DFT results

Crystal & Space group & Case & Functional & Computed band-gap energy [eV] \\
\hline
Cr3W3Pt2 & R32 & - & optB86b-vdW & 0.00 \\
Mg$_2$Cd$_2$HgTe$_5$ & Imm2 & (100) facet, film thickness 4.6 Å & HSE06 & 2.89 \\
UBi2O6 & P-3m1 & (10-10) surface, 10.0 Å film & HISS & 3.56 \\
Ni$_5$SnAs$_2$ & Immm & (001) facet, film thickness 11.1 Å & PBEsol+DMFT & 0.00 \\